crystal  case  functional  remark  ¹¹⁵In nuclear quadrupole coupling constant (C_Q) [MHz]  electric-field-gradient (EFG) asymmetry η
amorphous InGaZnO4 (cooled at 3 K/ps)  In atom (bonded to 5 O; 3.27 Å from the defect) at interstitial H (charge -1; as H on metal; nearest metals Zn at 1.8 Å, In at 2.0 Å, In at 2.4 Å, Ga at 2.7 Å and Ga at 2.7 Å)  DFT-r2SCAN  such values missed their lab check, which had only other elements; a learned potential made the glass; usually not the lowest form at this charge  -212  0.33